Task: estimate the GGA-PBEsol result for a neutral Ir vacancy (4-fold site) in Mo2Ir3B5 [Imm2] (50-atom cell, from the pure elements).
Answer: formation energy 3.53 eV

Task: estimate the DFT-LDA result for a neutral vacant Ca site (site 1 of 2) in Ca3Mg4La [P4/mmm] (supercell size: 32 atoms, reference: pure elements).
Answer: formation energy 1.44 eV

Q: What does r2SCAN+D3(BJ) give for a neutral vacant Br site (3-fold site) in Sc2Br2Cl [C2/m] (supercell size: 30 atoms, reference: pure elements)?
A: The formation energy is 4.11 eV.

Task: estimate the PET-OMAD-S (machine-learned potential) result for a neutral vacant Al site in LaZnAl [C2/m] (supercell size: 24 atoms, reference: pure elements).
Answer: formation energy 1.38 eV

Q: What does r²SCAN give for a neutral Cu antisite on the Pt site in RhPt2Cu5 [I4/mmm] (supercell size: 32 atoms, reference: pure elements)?
A: The formation energy is 0.33 eV.

Task: estimate the DFT-LDA result for a neutral Hf antisite on the Ir site in Sc2HfIr2 [P-3m1] (supercell size: 45 atoms, reference: pure elements) (remark: doubtful: it includes the strain energy of another functional's geometry).
Answer: formation energy 4.04 eV

Q: What does GGA-PBEsol give for a neutral native Br interstitial in YbBi2O4Br [P4/mmm] (supercell size: 32 atoms, reference: pure elements) (remark: doubtful: the result may have an error that comes from the set-up or the analysis)?
A: The formation energy is 2.44 eV.

Q: What does GGA-PBEsol give for a neutral vacant Fe site in Fe3Pt [Pm-3n] (32-site supercell, μ_Fe at the Fe-rich limit)?
A: The formation energy is 1.54 eV.

Q: What does OFR2 give for a neutral Si antisite on the Ge site in SnGe4SiN8 [F-43m] (supercell size: 28 atoms, reference: pure elements) (remark: doubtful: it includes the strain energy of another functional's geometry)?
A: The formation energy is -2.16 eV.

Task: estimate the PET-OMat-S (machine-learned potential) result for a neutral vacant Al site in In3AlP3As [Pmm2] (supercell size: 32 atoms, reference: pure elements).
Answer: formation energy 4.58 eV

Task: estimate the r2SCAN+rVV10 result for a neutral vacant Sb site in Na3Mn2SbO6 [C2/m] (supercell size: 48 atoms, reference: pure elements).
Answer: formation energy 2.37 eV

Task: estimate the HSE result for a neutral vacant Sr site (site 1 of 2) in NaSr2InBr6 [R3] (supercell size: 30 atoms, reference: pure elements).
Answer: formation energy 5.08 eV

Task: estimate the r2SCAN+SOC result for a neutral As antisite on the Ga site (site 3 of 5) in Ga5AlAs3Sb3 [P3m1] (supercell size: 48 atoms, reference: pure elements) (remark: doubtful: it includes the strain energy of another functional's geometry).
Answer: formation energy 1.77 eV

Q: What does GGA-PBEsol give for a neutral vacant S site (site 2 of 2) in La4PtSeS2 [P2/m] (supercell size: 32 atoms, reference: pure elements)?
A: The formation energy is 4.92 eV.

Task: estimate the rVV10 result for a neutral Se vacancy (site 2 of 4) in Pt5SSe4Te5 [P3m1] (45-atom cell, from the pure elements).
Answer: formation energy 1.25 eV

Q: What does GGA-PBEsol give for a neutral Al antisite on the Ti site in Ti2Al5 [I4/mmm] (35-site supercell, μ_Ti at the Ti-rich limit)?
A: The formation energy is -0.26 eV.

Q: What does HSE give for a neutral Hf antisite on the Co site in Hf5Co2Sb [Fmmm] (supercell size: 32 atoms, reference: pure elements) (remark: doubtful: it includes the strain energy of another functional's geometry)?
A: The formation energy is 2.15 eV.

Q: What does TM give for a neutral vacant Br site (5-fold site) in Na2HgBr4 [Cmmm] (supercell size: 28 atoms, reference: pure elements) (remark: doubtful: it includes the strain energy of another functional's geometry)?
A: The formation energy is 2.86 eV.

Q: What does DFT-LDA give for a neutral vacant Se site in MoSeTe [P63mc] (supercell size: 24 atoms, reference: pure elements) (remark: doubtful: it includes the strain energy of another functional's geometry)?
A: The formation energy is 3.55 eV.

Task: estimate the r2SCAN+rVV10 result for a neutral native Zn interstitial in LaCo2Zn5 [Immm] (supercell size: 32 atoms, reference: pure elements) (remark: doubtful: it includes the strain energy of another functional's geometry).
Answer: formation energy 0.90 eV

Q: What does GGA-PBEsol give for a neutral S interstitial in MgHgS2 [I-42d] (40-atom cell, from the pure elements)?
A: The formation energy is 1.03 eV.

Q: What does MS-PBEl give for a neutral Rh antisite on the Al site in RhPtAl2 [Cmmm] (supercell size: 32 atoms, reference: pure elements) (remark: doubtful: it includes the strain energy of another functional's geometry)?
A: The formation energy is 1.62 eV.

Task: estimate the r2SCAN+D3(BJ)-ATM result for a neutral Al vacancy (site 1 of 2) in InGa5Al2Sb8 [P1] (32-atom cell, from the pure elements) (remark: doubtful: it includes the strain energy of another functional's geometry).
Answer: formation energy 2.29 eV

Q: What does r2SCAN+rVV10 give for a neutral Zn vacancy (5-fold site) in Sr2Pd4Zn3Al [P-4m2] (30-atom cell, from the pure elements)?
A: The formation energy is 1.35 eV.